Computed values

Compound, Symmetry, Method, Result
Hf3ZrS8, "P1, no. 1", DFT-PBEsol, D_calc 6.361 g/cm3; mean nearest-neighbour (NN) spacing 2.507 Å; cell parameter a 5.987 Å; lattice parameter b 6.078 Å; unit-cell parameter c 6.335 Å; average distance from Zr to its 7 nearest neighbors 2.605 Å
B4PN3, P-43m, DFT-PBE, D_calc 3.262 g/cm3; mean nearest-neighbour (NN) spacing 1.670 Å; cell parameter a 3.897 Å; average distance from N to its 4 nearest neighbors 1.648 Å; average distance from P to its 4 nearest neighbors 1.818 Å